When Al4 Au3 Mg1 Sr2 (P-4m2, no. 115) is calculated with hybrid DFT (HSE06), the density of states N(E) averaged over approximately EF ± 0.4 eV is 0.418 states/eV per atom.

When the point defect H_i⁰ in Au1 Cu7 Sn8 (P2/m, no. 10) (32 atoms/cell) is calculated with hybrid DFT (HSE06), the density of states N(E) averaged over approximately EF ± 0.4 eV is 0.274 states/eV per atom.

When Mo1 O8 Tl2 W1 (Immm, no. 71) is calculated with MACE-MPA-0 (machine-learned potential), the G_Hill is 46.63 GPa, the Young's modulus E in the Hill approximation is 125.7 GPa, the Γ-point frequency of the computational cell's topmost phonon branch is 727.4 cm⁻¹, the isotropic Poisson ratio (VRH) is 0.348, the longitudinal wave velocity of the polycrystalline aggregate is 4.937 km/s and the polycrystalline shear wave velocity is 2.385 km/s.

When the B2 ScIr (1 1 0) surface (Pm-3m, no. 221) (11.3 Å thin film) is calculated with DFT (r2SCAN), the mean nearest-neighbour distance is 2.734 Å, the vertical distance between the film's topmost and bottommost nuclei is 9.219 Å and the shortest nearest-neighbor distance is 2.661 Å.

We ran r2SCAN+SOC on Ba2Al (P-62m) and found that its density of states N(E) averaged over approximately EF ± 0.4 eV is 1.139 states/eV per atom.

When the point defect v_F⁰ in Ag1 Bi1 Cu2 F8 (I422, no. 97) (24 atoms/cell) is calculated with hybrid DFT (HSE06) (remark: doubtful), the calculated largest spacing between adjacent energy levels near the Fermi level is 1.450 eV.

We ran hybrid DFT (HSE06) on Cu2 Pt3 (P4/m, no. 83) (remark: doubtful: it includes the strain energy of another functional's geometry) and found that its formation energy from the elements is -0.15 eV per atom.

When a neutral Pd vacancy in RbKPdBr4 (Pmmm) (28-atom cell) is calculated with TASK, the total spin magnetic moment of the cell is 2 μ_B and the largest local magnetic moment (spin contribution) is 0.371 μ_B.

We ran rev-vdW-DF2 on the point defect W_Hf in 1T-hafnium ditelluride (on 1 of 9 sublattice sites) (remark: doubtful) and found that its energy of substitution is 3.31 eV.

We ran v2-sregTM on a (001) surface slab of Bi2 Ni3 Te2 (approximately 12 Å thick, indexed in the ordered unit cell, with Sb on the outermost Bi sites) and found that its density of states N(E) averaged over approximately EF ± 0.2 eV is 0.601 states/eV per atom.

We ran r2SCAN+SOC on the (010) surface of Cu2HgGeS3Se (Cm) (7.8 Å film) (remark: doubtful: it includes the strain energy of another functional's geometry) and found that its surface energy γ is 0.47 J/m2.

When the point defect v_W⁰ in C2 Si1 W1 (R3m, no. 160) (28-atom cell, μi = μi(pure element)) is calculated with LAK (remark: doubtful: it includes the strain energy of another functional's geometry), the E_f is 1.76 eV.